Formula; Case; Functional; Shortest nonbonded distance from adsorbate Mg to surface H [Å]
MgCp2 adsorbed on α-cristobalite SiO2(101) with 4.9 Si-CH3 per nm²; not dissociated, surface concentration 0.61E14 cm-2; r2SCAN+rVV10; 3.07
MgCp2 adsorbed on Si(100)-(2×1), with one H on each dimer atom; not dissociated, surface concentration 0.85E14 cm-2; r2SCAN+rVV10; 3.25